First-principles data

1. BeZn<sub>4</sub>Se<sub>5</sub> (I-4m2): PET-OMat-S (machine-learned potential) frequency of the lowest Γ-point optical mode (negative values denote imaginary frequencies) 54.00 1/cm
2. La<sub>3</sub>Sc (Pm-3m): LDA formation energy per atom 0.03 eV per atom
3. theta-Al2O3 (C2/m), (100) surface, 11.6 Å film: LDA VBM depth below vacuum 7.36 eV
4. TiMoTe<sub>4</sub> (P-6m2), substitutional vanadium impurity at the titanium site, 25% V: rVV10 DOS near E<sub>F</sub> (about ±0.4 eV) 0.412 states/eV per atom, spin polarization around the Fermi energy 22.76 %, total magnetic moment per cell 1.684 μ_B, largest on-site spin moment 1.162 μ_B